r2SCAN with HSE06 band edges gives Er on Hf's site in HfSiO4 (space group I41/amd) (in the growth that favours it most, with chemical potentials relative to the elements of -8.44 eV for Er and -9.45 eV for Hf) (remark: the guest's 4f shell is frozen; not checked against measurements) a charge-state +1 formation energy (EF at the VB maximum) of 2.46 eV, a charge-state -1 formation energy (EF at the VB maximum) of 2.98 eV and a midgap formation energy of -0.65 eV.
r2SCAN ΔSCF on r2SCAN+rVV10 geometries gives a surface F atom (bonded to Hf; 0.5 Å below the adsorbate-free surface's top heavy atom) beside intact adsorbed BF3 on fluorinated monoclinic HfO2(-111), with 18.3 F per nm² (coverage 0.76 per nm²) (remark: its lab check passed, but had no case like this; the surface is metastable, as it has a lower form; a bond of the surface opens) an EB(F 1s) (adsorbate-free surface E_vac = 0, calibrated to one experimental line) of 691.15 eV.
DD-PBE0 on HSE06 geometries predicts that a potassium substitutional on gallium in beta-gallium sesquioxide (space group C2/m) (charge -1, spin 1/2, on the Ga site with 6 O at a mean 2.00 Å, about C1 symmetry, nucleus: Ga with 6 O at 1.93 to 2.08 Å, 3.26 Å from the atom with the most spin) (remark: this charge is never the stable one; the isotropic part lacks core polarization) has an A_iso(⁶⁹Ga) of -11.6 MHz and a Ga-69 dipolar hyperfine constant A_dip (A∥ = A_iso + 2A_dip) of 0.39 MHz.
r2SCAN on r2SCAN+rVV10 geometries predicts that a C atom (bonded to 3 H and C; one of 6 alike) of intact adsorbed Mo(NtBu)2(NMe2)2 on Mo(110) (clean surface) (coverage 0.65 per nm²) (remark: at best metastable, as a reacted form is lower) has a Bader atomic charge q(C) in the electronic ground state of -0.01 e, a Bader charge of C with the core hole (hole charge included) of -1.10 e, a ΔN_Bader of the adsorbate (core-hole state minus ground state, overestimates charge transfer) of 0.58 and a range of initial-state C 1s core-level shifts among like atoms (max − min) of 0.33 eV.
HSE gives Al on Ge's site next to Si on Ge's site in α-quartz GeO2 (space group P3121) (charge +1, spin 1, about C1 symmetry, nucleus: Ge with 4 O at 1.71 to 1.86 Å, 1.86 Å from the atom with the most spin) (remark: the isotropic part lacks core polarization) a smallest-magnitude principal value of the ⁷³Ge hyperfine tensor of 5.54 MHz, a principal HFCC A(⁷³Ge), intermediate in magnitude of 5.81 MHz and a largest-magnitude principal value of the ⁷³Ge hyperfine tensor of 6.22 MHz.
r2SCAN+rVV10 predicts that a shorted capacitor of wurtzite Al0.67Sc0.33N (0001) between Ti-ended TiN(111) electrodes (8 cation planes thick, ordered alloy with zigzag chains of the rarer cation, rock-salt TiN strained to fit the film, abrupt single-domain model, with Pt in place of the metal of the electrode's first plane at its top interface, polarized away from the top interface, planes counted from the interface that the polarization points away from) (remark: not checked against measurements; the electrode is strained by up to 5.6%; an electrode reconstructed) has an electronic density of states D(EF) in cation layer 7 of 0.011 per eV per cation and an electronic density of states D(EF) in cation layer 8 of 0.043 per eV per cation.
r2SCAN on HSE06 geometries gives an aluminum substitutional on zirconium neighboring a tantalum substitutional on zirconium in baddeleyite (zirconium(IV) oxide) (charge -1, spin 1/2, about C1 symmetry, nucleus: Zr with 7 O at 2.06 to 2.34 Å, 3.24 Å from the atom with the most spin) (remark: hardly checked against measurements for such a metal; the isotropic part is numerically unsure by about 3 MHz; the isotropic part lacks core polarization; in a test radical the isotropic part was over 25% off the all-electron value) an a_iso(⁹¹Zr) of 16.8 MHz.
ωB97M-V/SMD//B3LYP-D4 gives the aqueous SiF₃-OSiH₃ + HF₂⁻ reaction (Si–O cleavage, SiO₂ cluster model) (4 further explicit waters, etchant at 1 mol/L, associative path) (remark: this method missed its lab check) an electronic energy of the reactant complex relative to the isolated reactants of -33.5 kJ/mol, an electronic energy ΔE of transition state 1 (hydrogen transfer and Si–F bond formation) referenced to the free reactants of -27.6 kJ/mol, an electronic energy of intermediate 1 (adduct) referenced to the infinitely separated reactants of -84.5 kJ/mol, an electronic energy of the second transition state relative to the separated reactants (Si-F forms and 3 H transfers) of -60.4 kJ/mol, an electronic energy ΔE of intermediate 2 (adduct) referenced to the free reactants of -117.7 kJ/mol and a relative electronic energy of TS3 (Si-O scission, separated reactants set to zero) of -88.6 kJ/mol.
GGA-PBEsol gives a single lead atom on the (100) face of gold (remark: the same calculation in r2SCAN+rVV10 missed its lab check on barriers) an Ea for hopping along the fast-diffusion direction of 0.633 eV and a surface exchange barrier of 0.456 eV.
HSE gives a rhenium substitutional on silicon in low quartz (silicon(IV) oxide) (charge +2, spin 1/2, about C2 symmetry, nucleus: O with 2 Si at 1.58 to 1.63 Å, 4.08 Å from the atom with the most spin, mean of 2 alike) a ¹⁷O principal hyperfine coupling constant (smallest in magnitude) of -0.01 MHz, a ¹⁷O A-tensor eigenvalue of intermediate magnitude of -0.04 MHz, a ¹⁷O principal hyperfine coupling constant (largest in magnitude) of -2.17 MHz and an A_iso^core(¹⁷O) of 0.43 MHz.
r2SCAN+rVV10 gives I-adsorbed Ru(0001) (θ = 5.3 I/nm², initially adsorbate-free surface) (0.76 nm² cell) (remark: from a provisional projection) a mean iodine–ruthenium ICOHP for added iodine bound to 3 ruthenium atoms in a face-centered cubic hollow site of -1.75 eV and a mean ICOBI per I–Ru bond for I adsorbed in an fcc hollow and coordinated to 3 Ru of 0.31.
PW6B95-D3(BJ)//ωB97X-D3(BJ) predicts that the complex of W(C₂H₅)Cl₄ with Al(C₂H₅)₂Cl formed when WCl₅ and Al(C₂H₅)₃ exchange ligands in the gas phase (doublet) (remark: not checked against measurements; strong spin-orbit coupling is left out) has a H(298 K) − ΣH(free reactants, 298 K) of -178.3 kJ/mol.
r2SCAN-D4/SMD//B3LYP-D4 predicts that Zr-O bond breaking by aqueous HF/H₃O⁺ etchant in the ZrF₃-OSi(OH)₃ cluster model of Zr silicate (3 further explicit waters, etchant at 1 mol/L, its parts already together, a path on which the metal first binds the new group) (remark: this method missed its lab check; includes the metal's uptake of water; the metal may hold too few waters; forms with a further bridge, which can be much lower, were left out) has a fourth transition-state free energy with respect to infinitely separated reactants (zirconium–oxygen bond cleavage, 25 °C) of -49.3 kJ/mol and a relative free energy of the product complex (PC) at 25 °C, with the sum of the isolated reactants set to zero of -68.5 kJ/mol.
DD-PBE0 on HSE06 geometries predicts that Os on Ga's site in wurtzite GaN (space group P63mc) (charge +3, spin 1, about C3v symmetry, nucleus: Ga with 4 N at 1.94 to 1.96 Å, 4.55 Å from the atom with the most spin, mean of 3 alike) (remark: the sign means little, as η is near 1) has a ⁶⁹Ga nuclear quadrupole coupling eQV_zz/h of -6.15 MHz.
r2SCAN with a full core hole gives an O atom (neighbours Ga at 1.77 Å (which has 3 O), Zn at 1.98 Å (4 O), In at 2.10 Å (5 O); 3.03 Å from the defect) at an O vacancy (charge 0; the missing O was bonded to 1 In and 2 Ga; nearest metals Ga at 1.6 Å, In at 1.9 Å, Ga at 2.4 Å, Zn at 2.8 Å and In at 3.6 Å) in amorphous In-Ga-Zn-O (In:Ga:Zn = 1:2:1) (1 eV broadening, energy scale calibrated to ZnO's measured peak) (remark: such values missed their lab check; a learned potential made the glass) a rising-edge energy at 0.25 Mb in the O K-edge absorption spectrum of 531.55 eV, a normalized first moment of the O K-edge XAS spectrum over 528–548 eV of 538.71 eV, an energy of the 1st of 3 peaks in the oxygen K-edge X-ray absorption spectrum of 532.9 eV, an E_peak (O K-edge XAS, 2nd of 3 peaks) of 537.6 eV and an oxygen K-edge NEXAFS peak position (3rd peak out of 3) of 546.7 eV.
HSE06 ΔSCF on r2SCAN+rVV10 geometries gives a surface Ge atom (bonded to H and 2 Ge, and to F of the adsorbate; level with the adsorbate-free surface's top heavy atom; one of 2 alike) beside reacted ClF3 (split into ClF (on H) and 2 × F (on Ge)) on H-terminated Ge(100)-(2×1) (one H per dimer atom) (coverage 0.78 per nm²) (remark: a 3p hole stands in for the 3d one; other products may be lower) an EB(Ge 3d5/2) (adsorbate-free surface E_vac = 0, calibrated to one experimental line) of 34.78 eV and a Ge 3d5/2 relative binding energy (substrate line set to zero) of 1.07 eV.
r2SCAN+rVV10//rev-vdW-DF2 gives the reaction SiH4* → SiH3* + H* on Ni/Si-terminated NiSi(111) precovered with 1.9 (EtCp) per nm² (1.54 nm² cell) (remark: not checked against measurements; an adsorbed state may be short-lived) a ΔE of reaction with adsorbates at infinite separation of -1.39 eV.
binary-encounter-Bethe (BEB) theory on G0W0 levels//ωB97X-D3(BJ) gives gaseous CoCp(vtms) (name: (cyclopentadienyl)(vinyltrimethylsilane)cobalt) (remark: not checked against measurements) a total electron-impact ionization cross section at 50 eV of 32.3 Å², a total electron-impact ionization cross section at 70 eV of 34.3 Å², a total electron-impact ionization cross section at 100 eV of 33.6 Å², a total electron-impact ionization cross section at 200 eV of 27.2 Å², a total electron-impact ionization cross section at 500 eV of 16.4 Å² and a total electron-impact ionization cross section at 1000 eV of 10.0 Å².
PBEsol ΔSCF on r2SCAN+rVV10 geometries predicts that an F atom (bonded to 3 Ta of the surface) of reacted HF (split into F (on Ta) and H (on Ta)) on bare Ta(110) (coverage 0.81 per nm²) (remark: its lab check passed, but had no case like this; other products may be lower) has a binding energy of the F 1s photoemission line (zero at the Fermi level, calibrated using one measured line) of 685.39 eV.
HSE gives interstitial N in HfZrO4 (space group Pc) (net spin 1 μB at charge 0 and 0 μB at charge -1) an ε(-/0) − Ev of 2.67 eV and an Ec − ε(-/0) of 2.95 eV.
PBEsol on r2SCAN geometries gives a beryllium substitutional on nitrogen in tungsten mononitride (space group Pm-3m) (remark: not checked against measurements) a heat of solution of beryllium (references: bulk Be, N₂) of 1.99 eV.
RPBE on r2SCAN+rVV10 geometries predicts that a short-circuited Pt(111)/wurtzite Al₀.₆₇Sc₀.₃₃N(0001)/Pt(111) capacitor (8 cation planes thick, ordered alloy with zigzag chains of the rarer cation, fcc Pt strained to fit the film, abrupt single-domain model, with Al in place of the metal of the electrode's first plane at its top interface, polarized away from the top interface) (remark: not checked against measurements; an electrode reconstructed) has an internal electric field along the film normal (positive along the polarization) of 0.2 MV/cm.
optB88-vdW//rev-vdW-DF2 gives CH₃CH(CH₃)OH(ads) on Ir(111) at a preadsorbed hfac coverage of 1.9 nm⁻² (1.61 nm² cell, hfac: hexafluoroacetylacetonate) (remark: the same calculation in rev-vdW-DF2 missed its lab check on clean surfaces) an adsorption energy ΔE_ads (exothermic negative) of -1.16 eV.
HSE06 on r2SCAN geometries predicts that Ge_As substitutional defect at a 90° Shockley partial with B core in boron monoarsenide (space group F-43m) (Burgers vector 1/6⟨112⟩, line along ⟨110⟩, glide plane (111), core structure: glide set, with the double-period reconstruction, one defect per 13.5 Å of line) (remark: the same calculation in r2SCAN missed its lab check in Si; only the best place tried, as it's hardly bound or is repelled; includes the potential of a charged line, which depends on the cell) has an Eb to the dislocation (q = -1, Eb > 0 attractive) of -0.10 eV.
HISS + transition-state theory with r2SCAN prefactors gives oxygen vacancy in amorphous In–Ga–Zn–O (In:Ga:Zn = 3:1:1) (168-atom sample no. 7) (remark: a learned potential made the glass; not checked against measurements; corrected for the glass's own relaxation) a log10 diffusion coefficient (cm²/s) of the defect with charge +2 at T = 100 °C of -18.2, a log10 diffusion coefficient (cm²/s) of the defect with charge +2 at T = 200 °C of -14.4, a log10 diffusion coefficient (cm²/s) of the defect with charge +2 at T = 300 °C of -11.9 and a log10 diffusion coefficient (cm²/s) of the defect with charge +2 at T = 400 °C of -10.2.
rev-vdW-DF2 gives the reaction CH3* → CH2* + H* on Si-terminated NiSi2(111) precovered with 5.2 CH3 per nm² (1.15 nm² cell) (remark: not checked against measurements) a ΔE of reaction with adsorbates at infinite separation of 0.83 eV.
TASK on r2SCAN geometries gives GaSb (F-43m) with Al on 3.12% of the Ga sites (5.5×10²⁰ cm⁻³) (periodic array of neutral dopants, at the undoped r2SCAN+rVV10 lattice, no spin-orbit coupling) (remark: not checked against measurements) a calculated host bandgap before doping of 0.891 eV and a calculated Eg between filled and empty bands (doped supercell, sampled k-points) of 0.936 eV.
TASK predicts that interstitial H near the interface of pseudomorphic Ge on Si(001) (6.8 Å into the Si from interface 1, bonded to 2 Si at charge +1, bonded to 1 Si at charge -1) (remark: one site in one model; the same calculation in HSE06 missed its lab check) has an effective correlation energy U (negative for negative-U behavior), charge state 0 of -0.17 eV.
r²SCAN predicts that cleavage on the (0001) plane of SiC (space group P63mc) (6H polytype, cut between atomic planes 1.89 Å apart, with Si outermost on one side and C on the other) (remark: on a k-mesh that may miss the band edges) has a calculated Eg with the two halves rigidly pulled apart by 0.15 Å of 2.14 eV, a calculated Eg with the two halves rigidly pulled apart by 0.3 Å of 1.77 eV, a calculated Eg with the two halves rigidly pulled apart by 0.45 Å of 1.43 eV, a calculated Eg with the two halves rigidly pulled apart by 0.52 Å of 1.30 eV, a calculated Eg with the two halves rigidly pulled apart by 0.6 Å of 1.17 eV and a calculated Eg with the two halves rigidly pulled apart by 0.8 Å of 0.91 eV.
RPBE predicts that a single magnesium atom on the (0001) face of zinc (remark: the same calculation in r2SCAN+rVV10 missed its lab check on barriers) has an Ea for hopping along the fast-diffusion direction of 0.007 eV.
harmonic transition-state theory on r2SCAN+rVV10//rev-vdW-DF2 gives the reaction Al(hfac)Cl2* → AlCl2* + hfac* on Al/Cu-terminated θ-CuAl2(101) (hfac: hexafluoroacetylacetonate) (remark: the same calculation in rev-vdW-DF2 missed its lab check on barriers; DFT didn't follow the whole path) a log10 of the reactive sticking probability at 300 °C of 0.0.
GGA-PBEsol predicts that the band of the Si-H stretch of SiH bonded to three Si (one mode per cell) at the reacting site after the step Cl* + H* → HCl(g) (at two top atoms that face each other across a trough (Ge-Cl and Ge-H)) on otherwise H-passivated (110) surface of Si (1.3 nm² cell) (remark: the product may have lower forms) has a harmonic wavenumber of 2084 1/cm.